First-principles data

r2SCAN gives P_i in hexagonal tantalum disilicide (P6222, #180) (lowest-energy site, P coordinated by 4 Si and 4 Ta) a q_Bader(P) of -2.09 e and a QTAIM atomic basin volume of P of 17.9 Å³. r2SCAN predicts that Cl on C's site next to P on Si's site in 4H-SiC (P63mc) (4H polytype, charge +2, on the C site with 4 Si at 1.89 Å and the Si site with 4 C at 1.89 to 1.90 Å, atom: P with 3 C at 1.80 to 1.81 Å and 2 Si at 2.42 to 2.44 Å, part of the defect) has a ground-state q_Bader(P) of 1.35 e. r2SCAN predicts that decohesion at a (111) layer of phosphorus atoms substituting for silicon in cubic silicon (Fd-3m, #227) (P coverage 3.9 atoms nm⁻² or 1 per 2 primitive 1×1 cells of the plane, no net cell charge, cut through a 2.36 Å interlayer gap, P embedded in the bulk before separation) has a q_Bader(P) of -1.46 e and a d_min(P-Si) of 2.312 angstrom.